the aqueous cleavage of the Si-Si bond of SiF3-SiH2SiH3 (a cluster model of silicon) by HF (3 further explicit waters, etchant at 1 mol/L, associative path) was studied in LC-ωPBE-D3(BJ)/SMD//B3LYP-D4 (remark: this method missed its lab check; the change with temperature is unreliable; B3LYP-D4 and ωB97M-V disagree, so the saddle may be misplaced), where its log10(k_Eyring/s⁻¹) per bond at 80 °C with 1 mol/L etchant equals -5.0. Within LC-ωPBE-D3(BJ)/SMD//B3LYP-D4, aqueous Ge-Si scission with OH⁻ as the etching species (GeH₂(SiH₃)-SiH₃ cluster for SiGe) (direct mechanism with no adduct intermediate, 4 additional explicit waters, etchant concentration 1 mol/L) (remark: this method missed its lab check; the change with temperature is unreliable; ωB97M-V's barriers for Ge and SiGe are far above those from measured etch rates) is found to have a log10(k_Eyring/s⁻¹) per bond at 80 °C with 1 mol/L etchant of -7.8. Within LC-ωPBE-D3(BJ)/SMD//B3LYP-D4, the aqueous cleavage of the Si-O bond of Si-OH at a corner of the cage Si4O6, whose other corners bear H (a cluster model of SiO2) by HF2⁻ (explicit solvation by 3 further H2O, 1 mol dm⁻³ etchant, by an associative mechanism) (remark: this method missed its lab check; the change with temperature is unreliable) is found to have a log10(k_Eyring/s⁻¹) per bond at 80 °C with 1 mol/L etchant of 5.8. the NH₃-assisted aqueous reaction Si(OSiH₃)₂(NH₂)-NHSiH₃ + H2O (Si–N cleavage, Si oxynitride cluster model) (explicit solvation by 3 further H2O, 1 mol dm⁻³ etchant, by an associative mechanism) was studied in PBE0-D3(BJ)/SMD//B3LYP-D4 (remark: this method missed its lab check; the change with temperature is unreliable; probably overstates the barrier, as another protonated group would leave first; ωB97M-V's Si-N barriers are far below those from measured etch rates), where its log10(k_Eyring/s⁻¹) per bond at 80 °C with 1 mol/L etchant equals 4.5. Within ωB97M-V/C-PCM//B3LYP-D4, aqueous In-P scission with OH⁻ as the etching species (In(OH)₂(H₂O)-PH₂ cluster for InP) (extra explicit H2O: 6, etchant: 1 mol/L, reaction type: hydrolysis) (remark: this method missed its lab check; the change with temperature is unreliable; the metal has fewer neighbors than in many solids, so may react far more easily than its film; the metal may hold too few waters; ωB97M-V's barriers on metals are below measured ones) is found to have a log10(k_Eyring/s⁻¹) per bond at 80 °C with 1 mol/L etchant of -1.5. Within r2SCAN-D4/SMD//B3LYP-D4, the aqueous oxidation of the Si-Si bond of Si(SiH3)(OH)2-SiH3 (a cluster model of silicon) by Cl2 (3 further explicit waters, etchant at 1 mol/L, one-step oxidation) (remark: this method missed its lab check; the change with temperature is unreliable) is found to have a log10(k_Eyring/s⁻¹) per bond at 80 °C with 1 mol/L etchant of 5.9. Ge–Ge scission by HF in aqueous media (germanium modeled as the GeH₂(GeH₃)–GeH₃ cluster) (direct mechanism with no adduct intermediate, 4 additional explicit waters, etchant concentration 1 mol/L) was studied in LC-ωPBE-D3(BJ)/SMD//B3LYP-D4 (remark: this method missed its lab check; the change with temperature is unreliable; a structure keeps a stray imaginary mode; ωB97M-V's barriers for Ge and SiGe are far above those from measured etch rates), where its log10(k_Eyring/s⁻¹) per bond at 80 °C with 1 mol/L etchant equals -12.5. Within PBE0-D3(BJ)/SMD//B3LYP-D4, the aqueous cleavage of the Ge-O bond of Ge(OH)3-OSiH3 (a cluster model of SiGe's oxide) by water (6 further explicit waters, in pure water, associative path) (remark: this method missed its lab check; the change with temperature is unreliable) is found to have a log₁₀(k_TST/s⁻¹) per bond (pure H₂O, 80 °C) of 5.0 and a log₁₀(k_TST/s⁻¹) per bond (pure H₂O, 160 °C) of 4.3. Within LC-ωPBE-D3(BJ)/SMD//B3LYP-D4, the aqueous cleavage of the Si-O bond of Si(OH)2-O in the ring Si(OH)2O(SiH2O)3 (a cluster model of SiO2) by two HF (associative route in 1 M pre-associated etchant with 3 extra explicit solvent waters) (remark: this method missed its lab check; the change with temperature is unreliable) is found to have a base-10 logarithm of the per-bond Eyring rate in s⁻¹ at 80 °C and a pre-associated etchant concentration of 1 mol L⁻¹ of 2.8. the aqueous oxidation of the Ge-Si bond of Ge(OH)2F-SiH3 (a cluster model of SiGe) by HO2⁻ (3 further explicit waters, etchant at 1 mol/L, multistep oxidation) was studied in PBE0-D3(BJ)/SMD//B3LYP-D4 (remark: this method missed its lab check; the change with temperature is unreliable; another path, with a much lower barrier, may be taken instead; ωB97M-V's barriers for Ge and SiGe are far above those from measured etch rates), where its log10(k_Eyring/s⁻¹) per bond at 80 °C with 1 mol/L etchant equals 7.5. the Ge(OH)₃-SiH₃ + H₂SO₅ reaction in water (Ge–Si bond oxidation, cluster model of SiGe) (extra explicit H2O: 3, etchant: 1 M and preassociated, oxidation: multistep) was studied in PBE0-D3(BJ)/SMD//B3LYP-D4 (remark: this method missed its lab check; the change with temperature is unreliable; ωB97M-V's barriers for Ge and SiGe are far above those from measured etch rates), where its base-10 logarithm of the per-bond Eyring rate in s⁻¹ at 80 °C and a pre-associated etchant concentration of 1 mol L⁻¹ equals 1.4 and its base-10 logarithm of the per-bond Eyring rate in s⁻¹ at 130 °C and a pre-associated etchant concentration of 1 mol L⁻¹ equals 1.5. the aqueous cleavage of the Si-Ge bond of SiH2-Ge on an edge of a ten-atom cage cut from silicon and capped with H, as on a (100) face, with Si elsewhere (a cluster model of SiGe) by OH⁻ (direct mechanism with no adduct intermediate, 3 additional explicit waters, etchant concentration 1 mol/L) was studied in LC-ωPBE-D3(BJ)/SMD//B3LYP-D4 (remark: this method missed its lab check; the change with temperature is unreliable; ωB97M-V's barriers for Ge and SiGe are far above those from measured etch rates), where its log10(k_Eyring/s⁻¹) per bond at 80 °C with 1 mol/L etchant equals 2.5. hydrolytic cleavage of the indium–arsenic bond of the InAs model compound In(OH)₂(H₂O)-AsH₂ by H2O in an aqueous medium (hydrolysis pathway, in pure water, 4 extra water molecules treated explicitly) was studied in PBE0-D3(BJ)/SMD//B3LYP-D4 (remark: this method missed its lab check; the change with temperature is unreliable; the metal has fewer neighbors than in many solids, so may react far more easily than its film; the metal may hold too few waters; ωB97M-V's barriers on metals are below measured ones), where its log₁₀(k_TST/s⁻¹) per bond (pure H₂O, 80 °C) equals -1.0 and its log₁₀(k_TST/s⁻¹) per bond (pure H₂O, 160 °C) equals 0.5. the aqueous cleavage of the Ti-O bond of TiF3-OSi(OH)3 (a cluster model of a silicate of Ti) by OH⁻ (3 further explicit waters, etchant at 1 mol/L, hydrolysis) was studied in LC-ωPBE-D3(BJ)/SMD//B3LYP-D4 (remark: this method missed its lab check; the change with temperature is unreliable; the metal has fewer neighbors than in many solids, so may react far more easily than its film; the metal may hold too few waters; ωB97M-V's barriers on metals are below measured ones; forms with a further bridge, which can be much lower, were left out), where its log10(k_Eyring/s⁻¹) per bond at 80 °C with 1 mol/L etchant equals 9.9. Within ωB97M-V/C-PCM//B3LYP-D4, the aqueous oxidation of the Si-Si bond of SiH(OSiH3)2-SiH3 (a cluster model of silicon's native oxide) by H2SO5 (microsolvated by 3 additional waters, 1 M etchant with its components preassociated, oxidation in a single step) (remark: this method missed its lab check; the change with temperature is unreliable) is found to have a base-10 logarithm of the per-bond Eyring rate in s⁻¹ at 80 °C and a pre-associated etchant concentration of 1 mol L⁻¹ of -3.9 and a base-10 logarithm of the per-bond Eyring rate in s⁻¹ at 130 °C and a pre-associated etchant concentration of 1 mol L⁻¹ of -3.0. the GeH₂(GeH₃)-H + H₂SO₅ reaction (Ge–H oxidation, aqueous, Ge cluster model) (microsolvated by 3 additional waters, 1 M etchant with its components preassociated, oxidation in a single step) was studied in PBE0-D3(BJ)/SMD//B3LYP-D4 (remark: this method missed its lab check; the change with temperature is unreliable; B3LYP-D4 and ωB97M-V disagree, so the saddle may be misplaced; ωB97M-V's barriers for Ge and SiGe are far above those from measured etch rates), where its base-10 logarithm of the per-bond Eyring rate in s⁻¹ at 80 °C and a pre-associated etchant concentration of 1 mol L⁻¹ equals -1.8 and its base-10 logarithm of the per-bond Eyring rate in s⁻¹ at 130 °C and a pre-associated etchant concentration of 1 mol L⁻¹ equals -1.0. aqueous-phase scission of the silicon–oxygen bond in SiF₃-OSiH₃ (a molecular model for SiO₂) by H₃PO₄ (explicit solvation by 6 further H2O, 1 mol dm⁻³ etchant, by an associative mechanism) was studied in LC-ωPBE-D3(BJ)/SMD//B3LYP-D4 (remark: this method missed its lab check; the change with temperature is unreliable), where its log10(k_Eyring/s⁻¹) per bond at 80 °C with 1 mol/L etchant equals 4.2 and its log10(k_Eyring/s⁻¹) per bond at 160 °C with 1 mol/L etchant equals 4.0. Within ωB97M-V/SMD//B3LYP-D4, aqueous-phase scission of the indium–nitrogen bond in In(OH)F(H₂O)-NHIn(OH)₂(H₂O) (a molecular model for InN) by HCl (microsolvated by 3 additional H2O, c(preassociated etchant) = 1 mol/L, entering ligand first adds to the metal center) (remark: this method missed its lab check; the change with temperature is unreliable; the metal has fewer neighbors than in many solids, so may react far more easily than its film; the metal may hold too few waters; ωB97M-V's barriers on metals are below measured ones; forms with a further bridge, which can be much lower, were left out) is found to have a base-10 logarithm of the per-bond Eyring rate in s⁻¹ at 80 °C and a pre-associated etchant concentration of 1 mol L⁻¹ of 2.9. Within LC-ωPBE-D3(BJ)/SMD//B3LYP-D4, the aqueous oxidation of the Si-H bond of SiH(CH3)2-H (a cluster model of hydrogen-rich SiC or SiCO) by peracetic acid (oxidation by a one-step mechanism, 1 mol dm⁻³ etchant, 3 explicit water molecules added) (remark: this method missed its lab check; the change with temperature is unreliable; B3LYP-D4 and ωB97M-V disagree, so the saddle may be misplaced) is found to have a log10(k_Eyring/s⁻¹) per bond at 80 °C with 1 mol/L etchant of -11.5. aqueous-phase scission of the aluminum–antimony bond in AlCl₂(H₂O)-SbH₂ (a molecular model for AlSb) by HF (3 additional explicit water molecules, 1 M etchant, pathway in which the metal first binds the incoming group) was studied in ωB97M-V/C-PCM//B3LYP-D4 (remark: this method missed its lab check; the change with temperature is unreliable; the metal has fewer neighbors than in many solids, so may react far more easily than its film; the metal may hold too few waters; ωB97M-V's barriers on metals are below measured ones), where its log10(k_Eyring/s⁻¹) per bond at 80 °C with 1 mol/L etchant equals 8.0. Within r2SCAN-D4/SMD//B3LYP-D4, the aqueous cleavage of the Si-O bond of Si(OH)3-OGe(OH)3 (a cluster model of SiGe's oxide) by HF with HCl (associative route in 1 M pre-associated etchant with 3 extra explicit solvent waters) (remark: this method missed its lab check; the change with temperature is unreliable) is found to have a base-10 logarithm of the per-bond Eyring rate in s⁻¹ at 80 °C and a pre-associated etchant concentration of 1 mol L⁻¹ of 3.8. the aqueous cleavage of the Si-O bond of SiH(SiH3)2-OH (a cluster model of silicon) by F⁻ (explicit solvation by 3 further H2O, 1 mol dm⁻³ etchant, by an associative mechanism) was studied in DLPNO-CCSD(T)/CBS//B3LYP-D4 plus ωB97M-V/SMD solvation (remark: this method missed its lab check; rough, as its top isn't a saddle), where its log10(k_Eyring/s⁻¹) per bond at 25 °C with 1 mol/L etchant equals -3.9. aqueous-phase oxidation of the Ge-Ge bond of GeH₂(GeH₃)-GeH₃ (Ge cluster model) by H₂O₂ + F⁻ (microsolvated by 3 additional waters, 1 M etchant with its components preassociated, oxidation in a single step) was studied in ωB97M-V/C-PCM//B3LYP-D4 (remark: this method missed its lab check; the change with temperature is unreliable; ωB97M-V's barriers for Ge and SiGe are far above those from measured etch rates), where its base-10 logarithm of the per-bond Eyring rate in s⁻¹ at 80 °C and a pre-associated etchant concentration of 1 mol L⁻¹ equals -12.4. the aqueous Si-O bond cleavage of Si(OH)F₂-OH by HF plus HCl (associative route in 1 M pre-associated etchant with 3 extra explicit solvent waters) was studied in LC-ωPBE-D3(BJ)/SMD//B3LYP-D4 (remark: this method missed its lab check; the change with temperature is unreliable), where its base-10 logarithm of the per-bond Eyring rate in s⁻¹ at 80 °C and a pre-associated etchant concentration of 1 mol L⁻¹ equals 4.7. HO₂⁻-mediated Ge–H bond oxidation of the SiGe model cluster Ge(SiH₃)₂(OH)–H in aqueous solution (oxidation by a one-step mechanism, 1 mol dm⁻³ etchant, 3 explicit water molecules added) was studied in LC-ωPBE-D3(BJ)/SMD//B3LYP-D4 (remark: this method missed its lab check; the change with temperature is unreliable; ωB97M-V's barriers for Ge and SiGe are far above those from measured etch rates), where its log10(k_Eyring/s⁻¹) per bond at 80 °C with 1 mol/L etchant equals -9.1. Within PBE0-D3(BJ)/SMD//B3LYP-D4, the oxidation of the Ge–Si bond in GeH(SiH₃)₂-SiH₃ (a cluster model of SiGe) by aqueous H₂O₂ in the presence of HCl (microsolvated by 3 additional waters, 1 M etchant with its components preassociated, oxidation in a single step) (remark: this method missed its lab check; the change with temperature is unreliable; ωB97M-V's barriers for Ge and SiGe are far above those from measured etch rates) is found to have a base-10 logarithm of the per-bond Eyring rate in s⁻¹ at 80 °C and a pre-associated etchant concentration of 1 mol L⁻¹ of -7.1. the aqueous cleavage, by acid hydrolysis with H₃O⁺, of the Ti-O bond of TiF₃-OSi(OH)₃ in a cluster model of titanium silicate (extra explicit H2O: 3, etchant: 1 mol/L, reaction type: hydrolysis) was studied in r2SCAN-D4/SMD//B3LYP-D4 (remark: this method missed its lab check; the change with temperature is unreliable; the metal has fewer neighbors than in many solids, so may react far more easily than its film; the metal may hold too few waters; ωB97M-V's barriers on metals are below measured ones; forms with a further bridge, which can be much lower, were left out), where its log10(k_Eyring/s⁻¹) per bond at 80 °C with 1 mol/L etchant equals 5.3 and its log10(k_Eyring/s⁻¹) per bond at 160 °C with 1 mol/L etchant equals 5.0. Within PBE0-D3(BJ)/SMD//B3LYP-D4, the hydrolytic ring opening of the silicon nitride model cluster Si(NH₂)₂NH(SiH₂NH) at the Si–N bond of Si(NH₂)₂-NH with H₃PO₄ assistance in aqueous solution (explicit solvation by 3 further H2O, 1 mol dm⁻³ etchant, by an associative mechanism) (remark: this method missed its lab check; the change with temperature is unreliable; ωB97M-V's Si-N barriers are far below those from measured etch rates) is found to have a log10(k_Eyring/s⁻¹) per bond at 80 °C with 1 mol/L etchant of 10.4 and a log10(k_Eyring/s⁻¹) per bond at 160 °C with 1 mol/L etchant of 9.4. the aqueous cleavage of the Zn-Se bond of Zn(OH)(H2O)2-SeH (a cluster model of ZnSe) by OH⁻ (3 further explicit waters, etchant at 1 mol/L, hydrolysis) was studied in r2SCAN-D4/SMD//B3LYP-D4 (remark: this method missed its lab check; the change with temperature is unreliable; the metal has fewer neighbors than in many solids, so may react far more easily than its film; the metal may hold too few waters; ωB97M-V's barriers on metals are below measured ones), where its log10(k_Eyring/s⁻¹) per bond at 80 °C with 1 mol/L etchant equals 6.3. the Zn(OH)(H₂O)₂-TeH + H₂O₂ reaction in water (Zn–Te bond oxidation, cluster model of ZnTe) (3 additional explicit water molecules, 1 M etchant, stepwise oxidation) was studied in ωB97M-V/C-PCM//B3LYP-D4 (remark: this method missed its lab check; the change with temperature is unreliable; probably too high, as this functional overestimates saddles with a long O-O bond; the metal has fewer neighbors than in many solids, so may react far more easily than its film; the metal may hold too few waters; ωB97M-V's barriers on metals are below measured ones), where its log10(k_Eyring/s⁻¹) per bond at 80 °C with 1 mol/L etchant equals -2.3. Within ωB97M-V/C-PCM//B3LYP-D4, hydrolytic cleavage of the silicon–oxygen bond of the SiO₂ model compound Si(OH)F₂-OSiH₃ by H2O in an aqueous medium (microsolvated with 1 extra H2O, in neat H2O, associative (via adduct)) (remark: this method missed its lab check; the change with temperature is unreliable) is found to have a log₁₀(k_TST/s⁻¹) per bond (pure H₂O, 80 °C) of -0.1 and a log₁₀(k_TST/s⁻¹) per bond (pure H₂O, 160 °C) of 0.9. Within r2SCAN-D4/SMD//B3LYP-D4, the aqueous cleavage of the Si-N bond of Si(NH2)2(OH)-NHSiH3 (a cluster model of silicon nitride) by F⁻ (1 further explicit water, etchant at 1 mol/L, associative path) (remark: this method missed its lab check; the change with temperature is unreliable; with so few waters the barrier may be far off; ωB97M-V's Si-N barriers are far below those from measured etch rates) is found to have a log10(k_Eyring/s⁻¹) per bond at 80 °C with 1 mol/L etchant of 6.0.